Computed values

Within PBEsol, the (10-10) surface of NiAs-type NiBi (P63/mmc) (10.7 Å film) (remark: doubtful: the k-mesh, or the interpolation on it, may be too coarse) is found to have an average DOS within approximately ±0.2 eV of the Fermi level of 0.688 states/eV per atom.
As-site C (site 2 of 4) in Ga3Al2As4Sb (Cm) (1 in 12) was studied in PBEsol, where its unit-cell parameter a equals 6.924 angstrom, its lattice parameter b equals 4.007 angstrom, its lattice parameter c equals 16.73 angstrom, its ⟨d⟩ from the doped site to its 4 NNs equals 2.031 angstrom and its ΔV/V (per-atom volumes) equals -4.630 %.
the (100) VWN2 surface (Imm2) (8.5 Å film) was studied in PBE, where its work function equals 4.46 eV.
Within LDA, AgAlSSe (Cc) (remark: doubtful: it includes the strain energy of another functional's geometry) is found to have a ΔHf of -0.70 eV atom⁻¹.